Calculated properties

CH₃CCH* → CH₂CCH* + H* step on the (101) face of Al/Cu-terminated θ-CuAl₂; r2SCAN+rVV10//rev-vdW-DF2 (remark: not checked against measurements); reaction energy with each species adsorbed separately: 0.24 eV
hydrogen abstraction from HCOOH* by acac*, yielding HCOO* and Hacac*, on Rh(100), Hacac: acetylacetone (enol), acac: acetylacetonate; rev-vdW-DF2 (remark: not checked against measurements); reaction energy with each species adsorbed separately: -0.71 eV
surface reaction HCOOH* → HCO* + OH* on Ir(111) precovered with 1.2 (EtCp)/nm², 1.61 nm² surface supercell; optB88-vdW//rev-vdW-DF2 (remark: not checked against measurements); reaction energy with each species adsorbed separately: 0.02 eV
amorphous Al2SiO5, reaction Si-O + HCl → Si-Cl + H-O of one molecule with one Si-O bond, at one 1.57 Å bond picked for a low transition state, with the attacked Si bonded to 4 O, and the leaving O to 1 Si and 1 Al at an angle of 134° to the bond; r2SCAN+rVV10 (remark: this method missed its lab check on reaction energies; a learned potential made the glass; other bonds change too; the search is unsure in glasses with a metal; the attacked bond doesn't fully break; includes a lasting rearrangement of the glass); product-state energy with the free molecule plus empty glass as the zero of energy (negative = more stable): 0.20 eV
hydroxylated monoclinic ZrO₂(1̄11), with 4.5 bridging OH per nm², reaction O-H* + ZnEt2 → O-ZnEt* + C2H6 (first ligand exchange), 1.33 nm² surface cell; rev-vdW-DF2//r2SCAN+rVV10 (remark: not checked against measurements); E(separated products) − E(separated reactants): -1.17 eV; energy of reaction ΔEr at the most favourable site studied (reactants and products both separated): -1.51 eV; E(adsorbed products before desorption) − E(separated reactants): -1.38 eV; energy of desorption of the volatile reaction product: 0.21 eV
bare beta-Mo₂N(001), etch step CCl4(g) → CCl3 (on 2 Mo) + Cl (on 2 Mo), where the CCl3 is held only through its Cl, with no bond from its C to the surface (CCl4 breaking its C-Cl bond), surface unit cell of 1.44 nm²; r2SCAN+rVV10 (remark: not checked against measurements; a far lower form of the product probably exists; r2SCAN+rVV10's magnetism here may be an artefact; the surface is metastable, as it has a lower form); reaction energy relative to the separated reactants: -3.26 eV
reaction Hf(N(CH3)2)3* → Hf(N(CH3)2)2* + N(CH3)2* on Si-terminated HfSi(210) (axes b < c < a); optB88-vdW//rev-vdW-DF2 (remark: this method puts whole depositions too far uphill); reaction energy with each species adsorbed separately: 0.89 eV
reaction Ru(chd)(CO)3* → Ru(chd)(CO)2* + CO* on Ru(10-15), chd: 1,3-cyclohexadiene; optB88-vdW//rev-vdW-DF2 (remark: this method puts whole depositions too far uphill); reaction energy with each species adsorbed separately: -1.28 eV
F-covered monoclinic HfO₂(1̄11), 18.3 F atoms/nm², ligand transfer F* + TiCl4 → Cl* + TiFCl3, which hands Cl to a top Hf atom (originally bonded to 5 F and 3 O; already with 1 Cl in place of as many F), surface unit cell of 1.31 nm²; RPBE//r2SCAN+rVV10 (remark: not checked against measurements; the ligand ends on another atom; the starting surface has a lower form; the surface is metastable, as it has a lower form); ΔEr from the lowest-energy bound state found to the separated products: -0.50 eV
cyclo[CH₂CH₂CHCHCHCHCHCH]* → cyclo[CH₂CHCHCHCHCHCHCH]* + H* on the Al/Cu-terminated η2-CuAl(001) surface (axes b < c < a); optB88-vdW//rev-vdW-DF2 (remark: not checked against measurements); reaction energy with each species adsorbed separately: 0.33 eV
splitting of surface-bound HI into hydrogen and iodine adatoms on the (110) face of molybdenum already carrying 1.8 CH₂CHCHCH₂ per square nanometer, 1.12 nm² surface supercell; RPBE//rev-vdW-DF2 (remark: not checked against measurements; the layer has a lower arrangement that the search missed); reaction energy with each species adsorbed separately: -2.52 eV
Ge(001)-(2×1):H surface, apart from the reacting sites, reaction InCl3(g) → InCl2* + Cl* (dissociative adsorption) at the two atoms of one dimer (bare Ge and bare Ge), surface cell area 2.56 nm²; r2SCAN+rVV10 (remark: not checked against measurements); reaction energy from separated reactants to product: -2.34 eV
amorphous Si₃N₄ substrate covered with NH₂ at 4.3 per nm² and NH at 4.3 per nm², etch step (*N)2(*NH)SiF + HF(g) + NH3(g) → (*N)(*NH)SiF2 + *NH + NH3(g) (HF breaking the Si-N back bond (to *N), with NH3 as the proton's relay), Si site with initial bond lengths Si-F 1.61 Å and Si-N 1.70, 1.78, 1.82 Å, breaking the 1.78 Å bond, 1.16 nm² cell; RPBE//r2SCAN+rVV10 (remark: not checked against measurements; its edge-sharing tetrahedra may be unusually reactive; one patch of a glass that a learned potential made; one site of one small amorphous model; other bonds change too; the surface is metastable, as it has a lower form); E(separated products) − E(separated reactants): -0.70 eV; ΔE_rxn from isolated reactants to adsorbed products (before desorption): -0.56 eV
Ta₂O₅ in non-crystalline form, reaction Ta-O + HCl → Ta-Cl + H-O of one molecule with one Ta-O bond, site-averaged over 3 representative bonds; PBE0-D3(BJ) on r2SCAN+rVV10 geometries (remark: the same calculation in r2SCAN+rVV10 missed its lab check on reaction energies; a learned potential made the glass; the search is unsure in glasses with a metal; many such bonds gave no path; at some sites the attacked bond doesn't fully break); product-state energy with the free molecule plus empty glass as the zero of energy (negative = more stable): 1.05 eV
(101)-oriented alpha-cristobalite SiO₂ with a silanol number of 4.9 OH/nm2 (all single silanols), reaction O-Ta(NMe2)4* → O-Ta(NMe2)2(NMeCH2)* + HNMe2 (hydrogen transfer between ligands; following O-H* + Ta(NMe2)5 → O-Ta(NMe2)4* + HNMe2; the grafted Ta is bonded to one O of the surface), 1.63 nm² surface cell; HSE06-D3(BJ)//r2SCAN+rVV10 with a ωB97M-V cluster correction (remark: not checked against measurements); reaction energy ΔE with the products at infinite separation: 1.20 eV; reaction energy with the products still adsorbed: 0.68 eV; energy of desorption of the volatile reaction product: 0.53 eV
dimerized Si(100)-(2×1) with one terminal Si-H bond per dimer atom, etch step (*Si)2(*SiH)Si• + Br2(g) → (*Si)2(*SiH)SiBr + Br(g) (the dangling bond taking Br from Br2), 1.18 nm² supercell; HSE06-D3(BJ)//r2SCAN+rVV10 with a ωB97M-V cluster correction (remark: not checked against measurements; without the halogen atom's spin-orbit coupling); E(separated products) − E(separated reactants): -1.71 eV
bond-breaking step that turns adsorbed CH₂CH into adsorbed CH₂C plus hydrogen adatom on Al/Ru-terminated RuAl(110); rev-vdW-DF2 (remark: not checked against measurements); reaction energy with each species adsorbed separately: -0.37 eV
reaction TaCpN* + H* → TaN* + CpH* on N-terminated ε-TaN(10-11); optB88-vdW//rev-vdW-DF2 (remark: this method puts whole depositions too far uphill); reaction energy with each species adsorbed separately: 1.31 eV
surface reaction CH₃CH₂CH₃* → CH₃CH₂CH₂* + H* on aluminum-terminated D023-ZrAl₃(110); r2SCAN+rVV10//rev-vdW-DF2 (remark: not checked against measurements); reaction energy with each species adsorbed separately: 0.19 eV
hydroxylated bixbyite In₂O₃ (111) bearing 3.4 bridging OH/nm², reaction O-H* + ZrCl4 → O-ZrCl3* + HCl (first ligand exchange), 1.78 nm² surface cell; rev-vdW-DF2//r2SCAN+rVV10 (remark: not checked against measurements); E(separated products) − E(separated reactants): -0.41 eV; energy of reaction ΔEr at the most favourable site studied (reactants and products both separated): -0.98 eV
the reaction SiO* → O* + Si* on Si-terminated Mo3Si(110) precovered with 17.7 Si per nm², 1.35 nm² cell; r2SCAN+rVV10//rev-vdW-DF2 (remark: not checked against measurements; the surface itself rearranges; the search may have missed a lower arrangement of the layer); reaction energy with each species adsorbed separately: -0.31 eV
GaF3(01-12) with one added GaF3 unit, ligand transfer F* + Si(CH3)4 → CH3* + SiF(CH3)3, which hands CH3 to the added Ga atom (originally bonded to 6 F), 2.01 nm² cell; rev-vdW-DF2//r2SCAN+rVV10 (remark: not checked against measurements; a surface atom is also pulled from its site); energy of reaction from the isolated reactants to the adsorbed products, without desorption: -2.12 eV
surface reaction COH_ads → OH_ads + C_ads at the Al-terminated (100) surface of NiAl; rev-vdW-DF2 (remark: not checked against measurements); reaction energy with each species adsorbed separately: -2.58 eV
SiH₃CH₃* → SiH₂CH₃* + H* on Cl-precovered Ni/Si-terminated NiSi(111) (6.9 Cl/nm²), 1.16 nm² surface supercell; RPBE//rev-vdW-DF2 (remark: not checked against measurements; the layer rearranges into a higher form than its reference, and a lower one may exist); reaction energy with each species adsorbed separately: -0.06 eV
adsorbate-free anatase TiO₂(001), etch step F2(g) → F (on 1 O and 2 Ti) + F (on 1 Ti), with the surface's Ti-O parted (F2 breaking its F-F bond), surface unit cell of 1.28 nm²; RPBE//r2SCAN+rVV10 (remark: not checked against measurements; the surface is metastable, as it has a lower form); reaction energy relative to the separated reactants: -2.69 eV
reaction MoH2(cyclo[CCHCHCHCH])(Cp)* → MoH2(Cp)* + cyclo[CCHCHCHCH]* on Si-terminated Mo5Si3(110); RPBE//rev-vdW-DF2 (remark: this method puts whole depositions too far uphill); reaction energy with each species adsorbed separately: -1.23 eV
reaction Cu(hfac)(vtms)* → Cu(hfac)* + vtms* on Cu(111), hfac: hexafluoroacetylacetonate, vtms: vinyltrimethylsilane, SiC5H12; r2SCAN+rVV10//rev-vdW-DF2 (remark: this method puts whole depositions too far uphill); reaction energy with each species adsorbed separately: 0.34 eV
the reaction AlFI2* → AlI2* + F* on Al-terminated Ni2Al3(10-11); rev-vdW-DF2 (remark: this method puts whole depositions too far uphill); reaction energy with each species adsorbed separately: 0.22 eV
SiH₂I₂* → SiH₂I* + I* step on Co/Si-terminated CoSi(100) carrying 1.3 preadsorbed N,N'-diisopropylacetamidinate (iPr-amd) ligands per nm², 1.56 nm² cell, iPr-amd: N,N'-diisopropylacetamidinate; r2SCAN+rVV10//rev-vdW-DF2 (remark: not checked against measurements; the slab's lower magnetic state isn't used); reaction energy with each species adsorbed separately: -1.15 eV
the reaction Co(CH2CHCH2)(CO)3* → Co(CH2CHCH2)(CO)2* + CO* on Co(0001); rev-vdW-DF2 (remark: this method puts whole depositions too far uphill; a ligand is bound by another atom than usual); reaction energy with each species adsorbed separately: -0.52 eV
phosphosilicate glass (PSG) with P:Si = 1:8 (Si₃₂P₄O₇₄ model), reaction P-O + H2S → P-SH + H-O of one molecule with one P-O bond, one scissile bond (1.58 Å, chosen for a low TS), attacked P center bound to 4 O, leaving-group O to 1 P and 1 Si at 143° to the scissile bond; r2SCAN on r2SCAN+rVV10 geometries (remark: the same calculation in r2SCAN+rVV10 missed its lab check on reaction energies; the glass is a bond-switching model); product-state energy with the free molecule plus empty glass as the zero of energy (negative = more stable): 0.23 eV
reaction Ti(CH2)(CH3)Cp2* → Ti(CH3)Cp2* + CH2* on N/Ti-terminated TiN(100); rev-vdW-DF2 (remark: this method puts whole depositions too far uphill); reaction energy with each species adsorbed separately: 0.12 eV